DFT results

r²SCAN gives an ordered alloy with Al substituting for 1 of 8 In atoms in InP (F4̄3m) (In₇AlP₈ (F4̄3m), uncharged cell, pure shear stress on (111) along [112̄], other stresses zero) a shear stress based on instantaneous area at a shear strain γ of 21% of 3.95 GPa, a shear stress based on instantaneous area at a shear strain γ of 24.5% of 4.28 GPa, a shear stress based on instantaneous area at a shear strain γ of 28% of 4.55 GPa, a shear stress based on instantaneous area at a shear strain γ of 31.5% of 4.77 GPa, a shear stress based on instantaneous area at a shear strain γ of 35% of 4.92 GPa and a shear stress based on instantaneous area at a shear strain γ of 38.5% of 4.99 GPa.
r²SCAN predicts that an In atom (bonded to 6 O; to 7 O without the defect; 2.34 Å from the defect) at an O vacancy holding one H (charge +1; as H on metal; the missing O was bonded to 1 In and 2 Ga; nearest metals Ga at 1.8 Å, In at 2.3 Å, Zn at 2.8 Å, Zn at 2.8 Å and Zn at 3.1 Å) in amorphous In-Ga-Zn-O (In:Ga:Zn = 1:2:1) (remark: not checked against measurements; a learned potential made the glass; without the cell's charged background, about 0.2 eV higher per unit of positive charge; with the core hole its sign may differ) has an initial-state In 1s binding energy relative to the average for indium in the defect-free film of 0.22 eV and an initial-state chemical shift of the In 1s XPS binding energy from the same atom's defect-free value of 0.22 eV.
r2SCAN ΔSCF on r2SCAN+rVV10 geometries predicts that a Br atom (bonded to Hf; one of 4 alike) of intact adsorbed HfBr4 on (0001)-oriented β-Si₃N₄ with 6.0 F per nm² and 6.0 NH per nm² (surface concentration Γ = 0.67 nm⁻²) (remark: its lab check passed, but had no case like this) has a binding energy E_b of the bromine 3d5/2 level with respect to the vacuum level of the surface without adsorbates (calibrated to one measured line) of 74.87 eV.
r2SCAN with HSE06 band edges gives a Niᵢ center in ceria (CeO₂) (Fm3̄m) (at the chemical-potential limit giving the lowest formation energy, Δμ(Ni) = 0 eV (elemental reference)) (remark: a lower state may be missing; an unsure finite-size correction; not checked against measurements) a formation energy E_f of the defect with charge +6 for a Fermi level at the top of the valence band of -5.55 eV and a formation energy E_f of the defect with charge +5 for a Fermi level at the top of the valence band of -4.74 eV.
HSE gives the (P_Si + B_Si) complex in sinoite (Si₂N₂O) (charge -1, spin 1/2, about C1 symmetry, nucleus: Si with 1 O at 1.63 Å and 3 N at 1.71 to 1.74 Å, 3.16 Å from the atom with the most spin) (remark: this charge is never the stable one; the isotropic part lacks core polarization) a weakest principal silicon-29 hyperfine coupling of -57.1 MHz, a middle principal silicon-29 HFC value by magnitude of -57.4 MHz and a ²⁹Si A-tensor eigenvalue of greatest magnitude of -68.0 MHz.
ωB97X-D3(BJ) gives the transition state of the gas-phase abstraction Mo((CH3)3CN)2(N(CH3)2)2 + CH3 → Mo((CH3)3CN)2(CH3NCH2)(N(CH3)2) + CH4 (reaction path with spin multiplicity 2) an abs(ν_imag) of 1445 cm⁻¹, a Σq_Hirshfeld (atoms of reactant 1) of 0.05 e and a sum of atomic spin populations over the first reactant of 0.44.
HSE predicts that the (Ge_Al + Cl_O) complex in corundum (Al₂O₃) (lowest-energy configuration for each charge state) (remark: the supercell may bias an open shell's anisotropy; not checked against measurements) has a change in defect formation energy at -1.5% volumetric strain under hydrostatic deformation, charge state -1, Fermi level at the VBM of 615 meV, a change in defect formation energy at +1.5% volumetric strain under hydrostatic deformation, charge state -1, Fermi level at the VBM of -607 meV, a change in defect formation energy at -2% biaxial strain in the (001) plane for charge state -1, with the Fermi level at the VBM of 1417 meV, a change in defect formation energy at +2% biaxial strain in the (001) plane for charge state -1, with the Fermi level at the VBM of -1618 meV, a change in defect formation energy at -1% strain under uniaxial stress along [100] for charge state -1, most favorable orientation, Fermi level at the VBM of 204 meV and a change in defect formation energy at +1% strain under uniaxial stress along [100] for charge state -1, most favorable orientation, Fermi level at the VBM of -324 meV.
r²SCAN gives the 14 O atoms (those within 4 Å of the defect) at an O vacancy holding one H (charge -1; as H on metal; the missing O was bonded to 4 Zn; nearest metals Zn at 1.6 Å, Zn at 1.8 Å, Zn at 1.8 Å, Zn at 2.3 Å and Zn at 3.1 Å) in amorphous In-Ga-Zn-O (In:Ga:Zn = 1:3:6) (remark: not checked against measurements; a learned potential made the glass; metals trap two of the electrons, and in HSE06 such forms are almost never as stable as charge +1; without the cell's charged background, about 0.2 eV higher per unit of positive charge) a mean initial-state ΔE_B(O 1s) relative to the same atoms with no defect of -0.18 eV.
rev-vdW-DF2 gives atomic O adsorbed on Ir(211) precovered with 1.6 (MeCp) per nm² (1.82 nm² cell) (remark: this method missed its lab check on clean surfaces) a formation energy (reference species: H₂O(g), H₂(g)) of -0.22 eV.
HSE gives a Rh_Ga center in GaN (charge state 0, S = 1, approximately C_3v symmetry) a total net spin on gallium atoms of 0.08 electrons, a total net spin on nitrogen atoms of 0.63 electrons and a total net spin on rhodium atoms of 1.29 electrons.
LAK on r2SCAN geometries predicts that an O atom (bonded to 3 Ga and 1 Zn; to 2 Ga and 1 Zn without the defect; 2.65 Å from the defect) at an O vacancy (charge 0; the missing O was bonded to 3 Ga; nearest metals Ga at 1.3 Å, Ga at 1.4 Å, Ga at 3.0 Å, Ga at 3.2 Å and Ga at 3.5 Å) in amorphous Ga-Zn oxide (Ga:Zn = 5:1) (remark: such values missed their lab check; a learned potential made the glass; includes a lasting rearrangement of the glass) has a ¹⁷O quadrupolar coupling constant C_Q of 1.89 MHz.
r²SCAN predicts that an In atom (bonded to 7 O; 3.93 Å from the defect) at an O vacancy (charge 0; the missing O was bonded to 3 In and 1 Zn; nearest metals In at 1.8 Å, Zn at 2.1 Å, In at 2.3 Å, In at 2.3 Å and Ga at 3.3 Å) in amorphous In-Ga-Zn-O (In:Ga:Zn = 2:1:1) (remark: not checked against measurements; a learned potential made the glass; with the core hole its sign may differ) has an initial-state In 1s binding energy relative to the average for indium in the defect-free film of 0.31 eV and an initial-state chemical shift of the In 1s XPS binding energy from the same atom's defect-free value of 0.17 eV.